DFT results

We ran ωB97M-V//r2SCAN+rVV10 on the ligand transfer F* + Ga(NMe2)3 → NMe2* + GaF(NMe2)2, which hands NMe2 to a top Si atom (originally bonded to 3 O and 1 F) on F-covered amorphous SiO2 (4.1 F atoms/nm²) (1.45 nm² slab cell) (remark: not checked against measurements; one patch of a glass that a learned potential made; the surface is metastable, as it has a lower form) and found that its E_ads before reaction (negative = bound) is -1.30 eV.
When a ZrO2(100) thin-film capacitor (tetragonal P42/nmc phase, Ni(001) electrodes, short-circuited) (8 cation planes, same lattice as the polar phase, pseudocubic indices, fourfold axis parallel to the film plane along the polar phase's long axis, fcc Ni electrodes strained onto the film, abrupt monodomain) is calculated with PBEsol on r2SCAN+rVV10 geometries (remark: the same calculation in HSE06 missed its lab check), the electron injection barrier (average of top and bottom contacts) is 0.88 eV and the mean VBO of the two electrode interfaces (E_F − E_V) is 3.17 eV.
We ran HSE06-D3(BJ)//r2SCAN+rVV10 on the etch step (*Ge)GeH(OH)2 + HCl(g) → *GeH + GeHCl(OH)2(g) (HCl breaking the last Ge-Ge back bond) on Ge(111) with a single hydrogen atom chemisorbed on each first-layer germanium atom (A_cell = 1.25 nm²) (remark: r2SCAN+rVV10 missed its lab check on barriers) and found that its activation barrier relative to the adsorbed reactants is 1.56 eV, its transition-state energy relative to the separated reactants is 1.16 eV and its activation energy of the reverse reaction starting from the adsorbed products is 1.48 eV.
When the band of the wag of NH2 bonded to two Mo (one mode per cell) at the reacting site before the step NH2* → NH* + H* (earlier: NH2 is adsorbed alone) on clean (110) surface of molybdenum (1.1 nm² per periodic cell) is calculated with DFT-PBEsol (remark: not checked against measurements), the infrared intensity per cell for polarization perpendicular to the surface is 0.0 km/mol.
We ran r2SCAN on HSE06 geometries on the H-H pair (H_i–H_i) in bixbyite Y2O3 (charge +1, spin 1/2, about C1 symmetry, nucleus: O with 4 Y at 2.26 to 2.33 Å and 1 H at 2.40 Å, 2.4 Å from the atom with the most spin) (remark: this charge is never the stable one; in a test radical the isotropic part was over 25% off the all-electron value) and found that its isotropic ¹⁷O hyperfine constant A_iso is -20.7 MHz and its anisotropic ¹⁷O hyperfine coupling constant b (A∥ = a + 2b) is -12.6 MHz.
We ran r2SCAN+rVV10 on polar orthorhombic (Pca21) HfO2 with Ce on 6.25% of the cation sites ((001) film at +1% biaxial strain, one quasi-random Hf30Ce2O64 cell, uniform polarization reversal through the tetragonal structure) (remark: this method missed its lab check; the tetragonal structure is distorted; real films switch at far lower fields) and found that its intrinsic E_c from the steepest slope of the path (forward) is 14.2 MV/cm and its intrinsic coercive field from the maximum slope of the switching path, backward is 17.0 MV/cm.
We ran DFT (r2SCAN) on near-interfacial V_O defect with one H atom added, a-Hf0.5Zr0.5O2 on a-SiO2 (0.3 angstroms inside the Hf0.5Zr0.5O2 (amorphous) from interface 1) (remark: one site in one model; a metastable level in HSE06; the same calculation in HSE06 missed its lab check) and found that its (+1/0) charge transition level above the VBM of amorphous Hf0.5Zr0.5O2 is 3.79 eV.
When the reaction Ir(MeCp)(chd)* → Ir(chd)* + (MeCp)* on Ir(211) precovered with 5.5 H per nm² (1.82 nm² cell, chd: 1,3-cyclohexadiene) is calculated with harmonic transition-state theory on RPBE//rev-vdW-DF2 (remark: may be too fast, as any rise to the separated fragments isn't counted), the base-10 logarithm of the reaction probability per incident gas molecule at 300 °C, if not blocked by the layer is -4.9.
When the ligand transfer F* + CF3COOH → CF3COO* + HF, which hands CF3COO to a top La atom (originally bonded to 9 F) on (0001) surface of LaF3 (1.33 nm² slab cell) is calculated with r2SCAN+rVV10, the ΔZPE of adsorption before reaction is 0.03 eV and the reaction ZPE change, ΔZPE_rxn (separated products minus separated reactants) is -0.08 eV.
When interstitial nitrogen just below the copper (110) surface (1.8 N atoms/nm², lowest-energy site within 2.15 Å below the surface) is calculated with r2SCAN+rVV10 on rescaled rev-vdW-DF2 geometries (remark: the same calculation in rev-vdW-DF2 missed its lab check on pure metals; a host atom moved far off its site), the nitrogen absorption energy (gas reference: NH3 minus 3/2 H2, negative for exothermic uptake) is 2.50 eV and the energy relative to the N adatom is 0.75 eV.
We ran r2SCAN+rVV10 with HSE06 band edges + a polaron self-interaction correction on Te-site Ge in sphalerite-type CdTe (best-case growth conditions for incorporation, μ_Ge = 0 eV and μ_Te = -1.03 eV with the elemental standard states as zero) (remark: not checked against measurements) and found that its formation energy in the -1 charge state with the Fermi level at the valence band maximum is 2.91 eV and its energy of defect formation with the Fermi level at the gap centre is 2.12 eV.
When interstitial B at the C core of the Frank partial of vacancy type in hexagonal SiC (space group P6_3mc) (4H polytype, b = 1/4[0001], ξ along ⟨11-20⟩, faulted (0001) plane, lowest-energy core among those searched, 12.3 Å line length per defect) is calculated with DFT (r2SCAN) (remark: this method missed its lab check in Si; the clean core has a lower form, which was corrected for; the core shifts or is rebuilt, so it depends on the defects' spacing), the binding energy to the dislocation (positive = attractive) for a mid-gap Fermi level, charge state 0 at the core and +1 in the bulk is 5.78 eV, the E_b to the dislocation (q = +2, E_b > 0 attractive) is 4.67 eV, the E_b to the dislocation (q = +1, E_b > 0 attractive) is 5.10 eV and the E_b to the dislocation (q = 0, E_b > 0 attractive) is 6.93 eV.
We ran PBEsol ΔSCF on r2SCAN+rVV10 geometries on a surface N atom (bonded to 3 Ga, and to F of the adsorbate; 0.1 Å below the adsorbate-free surface's top heavy atom) beside reacted SF6 (split into F3S (on N), F (on N) and 2 × F (on Ga)) on bare GaN(10-10) (coverage 1.01 per nm²) (remark: its lab check passed, but had no case like this; other products may be lower; less sure, as electrons probably drifted into a level that the hole pulls down) and found that its E_B(N 1s) (adsorbate-free surface E_vac = 0, calibrated to one experimental line) is 404.56 eV and its N 1s CLS relative to the substrate component is 2.48 eV.
When (Li, Sc)-codoped w-ZnO with Li on 16.7% and Sc on 16.7% of cation sites (zero stress, one Zn32Li8Sc8O48 special quasirandom structure (SQS)) is calculated with r2SCAN+rVV10, the average bond length of Li is 1.958 Å.
We ran TASK on interstitial H near the interface of pseudomorphic Si on Si0.75Ge0.25(001) (2.7 Å from interface 1 inside Si0.75Ge0.25, charge-dependent bonding: 2 Si at +1, 1 Si at -1) (remark: one site in one model; the same calculation in HSE06 missed its lab check) and found that its (+1/-1) charge transition level above the VBM of Si0.75Ge0.25 is 0.48 eV.
We ran r2SCAN + transition-state theory with a kT/h prefactor on an O-vacancy defect close to the HfO2-on-GaAs(001) interface (GaAs termination: Ga) (0.1 Å into the GaAs from interface 1, the upper cation-terminated (001) face of GaAs against HfO2, total charge 0, reaction: the O vacancy + H2 → 2 H on its cations) (remark: one path at one site in one model; not checked against measurements) and found that its log₁₀ of the forward reaction rate (s⁻¹) including zero-point energy at 125 °C is -5.0 and its log₁₀ of the forward reaction rate (s⁻¹) including zero-point energy at 400 °C is 2.6.
When the ligand transfer O* + COF2 → O-COF* + F*, which hands F to a top Al atom (originally bonded to 3 O) on bare a-Al2O3 slab (1.11 nm² slab cell) is calculated with ωB97M-V//r2SCAN+rVV10 (remark: not checked against measurements; one patch of a glass that a learned potential made), the E_ads before reaction (negative = bound) is -1.42 eV and the reaction energy from the separated reactants to the product is -2.24 eV.
When Ag on Pb's site in tetragonal PbTiO3 (space group P4mm) is calculated with r2SCAN with HSE06 band edges + a polaron self-interaction correction (remark: a charge may not be stable; such peaks were too low in GaN; this method missed its lab check on levels), the emission maximum assuming radiative electron capture by a center of charge 0 is 1.05 eV.
When the Mg-Sn pair (Mg_In–Sn_In) in cubic In2O3 (lowest-energy configuration for each charge state) is calculated with DD-r2SCAN (remark: the supercell may bias an open shell's anisotropy; not checked against measurements), the min eig(P_ij), elastic dipole tensor, q = +1, E_F − E_VBM = 0 (positive for expansion) is -9.0 eV, the intermediate principal value of the elastic dipole tensor (positive = expansive) for charge state +1, Fermi level at the VBM is -6.1 eV and the largest principal elastic dipole component, q = +1, Fermi level referenced to and set at the VBM (positive sign for lattice dilation) is -3.7 eV.
When interstitial C near the interface of nitrided SiO2 on 4H-SiC(11-20) (0.9 Å into the 4H-SiC from interface 2, bonded to 1 O at charge +2, bonded to 1 N + 3 Si at charge -2) is calculated with hybrid DFT (HSE06) (remark: one site in one model; this method missed its lab check), the disproportionation energy U_eff for 2 D^q → D^(q+1) + D^(q−1), q = 0 is 1.82 eV.
We ran DFT (r2SCAN) on O-site Be in tetragonal IrO2 (space group P4_2/mnm) (chemical potentials bounded by the elemental phases or spontaneous vacancy formation, competing compounds not considered) (remark: not checked against measurements) and found that its solution energy of Be under Ir-rich conditions, relative to bulk Be is 0.38 eV and its solution energy of Be under O-rich conditions, relative to bulk Be is 1.81 eV.
We ran r2SCAN+rVV10 on the reaction N(surface) + 2 H2O(g) → 2 O(surface) + NH3(g) + 1/2 H2(g) on ZrN(100), starting from the clean surface, with 9.5 N per nm² each exchanged for 2 O (0.84 nm² slab cell) (remark: not checked against measurements; a rebuilt layer, which a real surface needn't reach; the slab may be too thin) and found that its mean ΔE_rxn from zero up to this coverage is -3.05 eV and its coverage-averaged reaction energy, 7.2 nm⁻² → this coverage is -3.18 eV.
We ran LDA on r2SCAN+rVV10 geometries on a free-standing (011) film of 8 cation layers cut from non-polar orthorhombic (Pbcn) ZrO2 (indexed on a 5.0 × 5.6 × 5.2 Å cell, bare) (remark: not checked against measurements; the Pbcn crystal isn't quite a minimum; it may have no barrier to the lower form; only metastable) and found that its surface energy (mean of both faces) is 1.64 J/m^2.
We ran LAK on r2SCAN geometries on a Ga atom (with a share of the trapped electrons; neighbours O at 1.86, 1.87 and 1.89 Å; nearest metal Ga at 2.58 Å; 2.88 Å from the defect) at interstitial H (charge -1; as a hydroxyl; nearest metals Zn at 2.6 Å, Ga at 2.6 Å, Zn at 2.7 Å, Zn at 2.8 Å and Ga at 2.9 Å) in amorphous GaZnO_x (Ga/Zn = 1/1) (remark: such values missed their lab check; a learned potential made the glass; metals trap two of the electrons; the sign means little, as η is near 1) and found that its ⁷¹Ga quadrupolar coupling constant C_Q is 10.5 MHz and its EFG asymmetry parameter η is 0.98.
We ran PBE0-D3(BJ)/SMD//B3LYP-D4 on H3PO4(aq) cleavage of Si-O in Si(C6H5)(OH)2-OSiH3, a model cluster for a low-k film or a monolayer of silane (explicit solvation by 3 further H2O, 1 mol dm⁻³ etchant, by an associative mechanism) (remark: this method missed its lab check; in ωB97M-V/SMD it lies below a neighboring minimum, so is no barrier from that side) and found that its ΔG‡(TS1) vs. separated reactants (Si–O formation, 25 °C) is 54.9 kJ mol⁻¹.
We ran r2SCAN+rVV10 on the reaction Si-O + HBr → Si-Br + H-O of one molecule with one Si-O bond in HfSiO4 (amorphous) (single typical site: bond length 1.62 Å, Si under attack with 4 O neighbors, departing O with 2 Si neighbors and a bond angle of 138°) (remark: not checked against measurements; a learned potential made the glass; the search is unsure in glasses with a metal) and found that its reactant complex energy with respect to the isolated molecule and the empty glass is 0.18 eV.
When an ordered alloy with C on 1 of 8 P sites in InP (space group F-43m) (neutral In8P7C cell of symmetry F-43m, in shear on (111) along [11-2], other stresses relaxed) is calculated with DFT (r2SCAN), the length of the most stretched In–P bond at 0% shear strain is 2.591 Å, the length of the most stretched In–P bond at 1.4% shear strain is 2.596 Å, the length of the most stretched In–P bond at 3.5% shear strain is 2.602 Å, the length of the most stretched In–P bond at 7% shear strain is 2.614 Å, the length of the most stretched In–P bond at 10.5% shear strain is 2.627 Å and the length of the most stretched In–P bond at 14% shear strain is 2.642 Å.
When an N atom (bonded to H and 2 C, and to Si of the surface) of intact adsorbed pyrrole on bare Pnma-NiSi(010) (shortest cell edge along b) (at a coverage of 0.89/nm²) is calculated with PBEsol ΔSCF on r2SCAN+rVV10 geometries (remark: not checked against measurements; the thin slab distorts; the surface is metastable, as it has a lower form), the core-level N 1s binding-energy shift (relative to N bonded to H and 2 C in gaseous pyrrole, after adding the adsorbate-free surface's work function) is -0.87 eV.
When a Ga atom (bonded to 4 O; to 5 O without the defect; 2.64 Å from the defect) at an O vacancy with two H 4.0 and 5.8 Å away (charge +2; as one H on metal and a hydroxyl; the missing O was bonded to 3 Ga; the metals nearest to the vacant site are Ga at 2.1 Å, Ga at 2.2 Å, Ga at 2.6 Å, Ga at 2.8 Å and Ga at 3.0 Å) in amorphous InGaO_x (In/Ga = 1/5) is calculated with HSE06 on r2SCAN geometries (remark: such values missed their lab check; a learned potential made the glass; includes a lasting rearrangement of the glass), the ⁷¹Ga quadrupolar coupling constant C_Q is 24.2 MHz.
We ran r2SCAN+rVV10 on BaZrO3 (perovskite, 8 f.u.) with 1 N-for-O and 1 F-for-O substitutions (Pmm2 symmetry, lowest in energy of the configurations tested, relaxed at zero stress) (remark: not checked against measurements; its symmetry isn't settled) and found that its average Ba bond length is 2.963 Å, its minimum Ba bond distance d_min is 2.844 Å, its CN_eff(Ba) is 11.8, its largest barium shift from the ideal position is 0.04 Å, its average Zr bond length is 2.100 Å and its minimum Zr bond distance d_min is 1.982 Å.
We ran LAK on r2SCAN geometries on a Ga atom (bonded to 5 O; 3.27 Å from the defect) at interstitial H (charge -1; as a hydroxyl; nearest metals Zn at 2.4 Å, Zn at 2.5 Å, In at 2.6 Å, Ga at 2.9 Å and Ga at 3.3 Å) in In-Ga-Zn oxide (amorphous, 2:3:1 metal atomic ratio) (remark: such values missed their lab check; a learned potential made the glass; metals trap two of the electrons, and in HSE06 such forms are almost never as stable as charge +1; includes a lasting rearrangement of the glass) and found that its ⁷¹Ga quadrupolar coupling constant C_Q is -9.8 MHz.
We ran ωB97X-D3(BJ) on the gas-phase reaction TaClF4 + HCl → TaCl2F3 + HF and found that its Δ_rS(298 K, 1 bar) is -3.0 J/(mol K) and its change in zero-point energy on reaction is 4.1 kJ mol⁻¹.